Simulation summary

compound  symmetry  case  method  remark  result
isolated neutral As–Sr diatomic system  -  lowest electronic state found, head-on collision, vs. center-of-mass energy  scalar-relativistic MP2  not checked against measurements  internuclear separation at closest approach for E = 1000 eV 0.617 Å; internuclear separation at closest approach for E = 3000 eV 0.4339 Å
amorphous InGaZnO4 of low density (5.53 g/cm³)  -  O atom (bonded to 2 Ga and 1 Zn; 3.32 Å from the defect) at interstitial H (charge +1; as a hydroxyl; nearest metals Ga at 2.5 Å, In at 2.7 Å, In at 2.7 Å, In at 2.8 Å and Zn at 3.1 Å)  DFT (r2SCAN)  not checked against measurements; a learned potential made the glass; without the cell's charged background, about 0.2 eV higher per unit of positive charge; with the core hole its sign may differ  initial-state O 1s core-level binding energy shift relative to the O average in the defect-free film -0.24 eV; O 1s BE shift (initial state only, same atom, defective minus pristine) 0.25 eV
gas-phase reaction SnCl3(NHiPr) → SnCl3 + NHiPr  -  -  a collision-limit estimate on ωB97M(2)//PBE0-D3(BJ)  not checked against measurements  log₁₀ of the upper-bound high-pressure-limit rate coefficient in s⁻¹ at 200 °C -11.9; log₁₀ of the upper-bound high-pressure-limit rate coefficient in s⁻¹ at 300 °C -6.3; log₁₀ of the upper-bound high-pressure-limit rate coefficient in s⁻¹ at 400 °C -2.4
initially bare InP(110), after adsorbing 6.1 HF per nm²  -  1.47 nm² cell  r2SCAN+rVV10  -  average Bader charge on added H atoms coordinated to 1 P -0.44 e; mean H-P bond length for added H bonded to 1 P 1.414 Å
3C-SiC  F-43m  As on C's site, charge +1, no free-carrier scattering, 1e20 defects/cm³  r2SCAN + T-matrix and Boltzmann transport  this method missed its lab check on dopants that give free carriers; the defect's scattering is probably a little low; may not be converged in the phonon mesh  lattice thermal conductivity at room temperature with a boundary scattering length of 20 nm 29.3 W/m·K; lattice thermal conductivity at room temperature with a boundary scattering length of 100 nm 63.0 W/m·K; lattice thermal conductivity at room temperature with a boundary scattering length of 1000 nm 105 W/m·K
the aqueous cleavage of the Si-C bond of Si(OH)3-CH2SiH3 (a cluster model of SiC or SiCO) by water  -  no further explicit waters, etchant at 1 mol/L, direct path with no adduct  B3LYP-D4/C-PCM  this method missed its lab check  ΔG(lower → upper point) at T = 25 °C using the barrier-determining pair from ωB97M-V 223.1 kJ/mol
conversion of [B(OH)3] to [B(C2H4NO2)(OH)2] in water with uptake of C2H5NO2 and release of H2O  -  ligand, in any protonation state: glycinate  r2SCAN-D4/SMD//B3LYP-D4 with 12 explicit outer waters  not checked against measurements, and ωB97M-V/SMD's mean absolute error on binding constants is 1.8 log units  log Keq at 25 °C -4.6
N(CH3)3(a) → CH3N(CH2)CH3(a) + H(a) on CoAl(110)-Al/Co  -  -  r2SCAN+rVV10//rev-vdW-DF2  the same calculation in rev-vdW-DF2 missed its lab check; the slab's lower magnetic state isn't used  activation energy from the adsorbed reactant 0.46 eV; apparent activation energy relative to the gas-phase reactant -0.51 eV
SiHCl* → SiH* + Cl* on Co(0001)  -  -  rev-vdW-DF2  this method missed its lab check  activation energy from the adsorbed reactant 0.06 eV
Re  P63/mmc, hexagonal  tantalum diffusion via vacancies, on the Re sublattice, in a pair with one Re vacancy  DFT (r2SCAN)  not checked against measurements  migration energy in the (001) plane 1.69 eV; upper-bound activation energy for migration in three dimensions 1.77 eV; energy of the highest solute–vacancy exchange transition state above the lowest-energy solute–vacancy pair 0.44 eV; impurity–vacancy binding energy (positive if attractive) 0.29 eV
third intermediate in the aqueous cleavage of the Si-O bond of SiF3-OSi(OSiH3)3 (a cluster model of SiO2) by F⁻  -  3 further explicit waters, etchant at 1 mol/L, associative path; at this point: adduct  ωB97M-V/SMD//B3LYP-D4  -  WBI of the Si–O bond to the leaving group 0.32; IAO charge on the central Si atom 1.98 e; IAO atomic charge on the departing O atom -0.85 e
the gas-phase dissociative electron attachment e⁻ + SiMe2(NHMe) → SiMe2 + NHMe⁻  -  -  B2GP-PLYP-D3(BJ)//ωB97X-D3(BJ)  not checked against measurements  reaction threshold energy from thermochemistry at 0 K 2.85 eV
gaseous Ru(allyl)2  -  name: bis(allyl)ruthenium  B2GP-PLYP-D3(BJ)//ωB97X-D3(BJ)  not checked against measurements  anion VDE 1.50 eV
methyl-terminated OSG (SiCOH) with Me/Si ≈ 0.67 (Si27C18O45H54 cell)  -  reaction Si-O + HCl → Si-Cl + H-O of one molecule with one Si-O bond, site selected for a low-energy activated complex, Si–O distance 1.65 Å, first shell of 3 O and 1 C for the attacked Si and 2 Si for the leaving O, Si–O–Si = 127°  PBE0-D3(BJ) on r2SCAN+rVV10 geometries  the same calculation in r2SCAN+rVV10 missed its lab check on reaction energies; the glass is a bond-switching model  ΔE_rxn (vs. free molecule + empty glass, negative = favourable) 0.02 eV
gas-phase reaction e + WOI → WO + I⁺ + 2e  -  -  B2GP-PLYP-D3(BJ)//ωB97X-D3(BJ)  not checked against measurements; includes a large, rough spin-orbit shift; a ground state's spin is unsure  reaction threshold energy from thermochemistry at 0 K 13.45 eV
wurtzite AlN doped with B (8.33% of all cation sites), with the dopants restricted to alternating c-planes  -  Al44B4N48 cell at its equilibrium lattice parameters  r2SCAN+rVV10  not checked against measurements  cell length a 3.063 Å; c lattice parameter 4.904 Å
Si(100)-(2×1), with one OH and one H on each dimer, and every OH on the same side of the row  -  band of the symmetric C-H stretch of CH2 bonded to C and N (the higher in wavenumber of 2 such; one mode per cell) at the reacting site after the step O-H* + Hf(NEtMe)4 → O-Hf(NEtMe)3* + HNEtMe, 1.2 nm² cell  DFT (PBEsol)  the product may have lower forms  average length of the bonds undergoing the stretching vibration 1.111 Å
amorphous In-Ga oxide (In:Ga = 1:1)  -  O atom (bonded to 1 In and 3 Ga; 2.39 Å from the defect) at an O vacancy holding one H (charge +1; as H on metal; the missing O was bonded to 2 In and 2 Ga; nearest metals In at 2.2 Å, Ga at 2.4 Å, Ga at 2.4 Å, In at 2.8 Å and Ga at 3.4 Å)  DFT (r2SCAN)  not checked against measurements; a learned potential made the glass; without the cell's charged background, about 0.2 eV higher per unit of positive charge; with the core hole its sign may differ  initial-state O 1s core-level binding energy shift relative to the O average in the defect-free film 0.04 eV; O 1s BE shift (initial state only, same atom, defective minus pristine) -0.05 eV
the gas-phase dissociative electron attachment e⁻ + Si(SiH3)2 → Si(SiH3) + SiH3⁻  -  -  PBE0-D3(BJ)//ωB97X-D3(BJ)  not checked against measurements  reaction threshold energy from thermochemistry at 0 K 1.34 eV
isolated neutral N–Co diatomic system  -  zero of energy at infinitely separated atoms, lowest electronic state obtained  scalar-relativistic LDA  not checked against measurements  two-body interaction energy at 0.9 Å separation 26.66 eV; two-body interaction energy at 1 Å separation 12.42 eV; two-body interaction energy at 1.1 Å separation 3.951 eV; two-body interaction energy at 1.2 Å separation -0.975 eV; two-body interaction energy at 1.3 Å separation -3.616 eV; two-body interaction energy at 1.4 Å separation -4.796 eV
α-quartz SiO2  P3221, trigonal  interstitial palladium  DD-RSH-CAM  a lower state may be missing; less sure for a partly filled d or f shell; a charge may not be stable; the host's gap may be too wide; this method missed its lab check  acceptor ionization energy (0/-1) 9.32 eV; Ec − ε(0/-1) 1.60 eV; ε(-1/-2) − Ev 9.48 eV; Ec − ε(-1/-2) 1.44 eV
atomic Cl on the mixed N/Ti-terminated TiN(100) surface  -  -  rev-vdW-DF2  this method missed its lab check  adsorption energy (negative values indicate binding) -3.96 eV; ΔEf [HCl(g)/H2(g) reference] -1.68 eV
wurtzite Al0.75Sc0.25N with La on 16.7% of the cation sites  -  (0001) film at +1% biaxial strain, one quasi-random Al28Sc12La8N48 cell  DFT (r2SCAN)  not checked against measurements  cell length a 3.403 Å; c lattice parameter 5.165 Å
gas-phase reaction Si(NMe2) → Si + NMe2  -  -  a collision-limit estimate on PBE0-D3(BJ)  not checked against measurements  log₁₀ of the upper-bound high-pressure-limit rate coefficient in s⁻¹ at 200 °C -24.3; log₁₀ of the upper-bound high-pressure-limit rate coefficient in s⁻¹ at 300 °C -17.1; log₁₀ of the upper-bound high-pressure-limit rate coefficient in s⁻¹ at 400 °C -12.0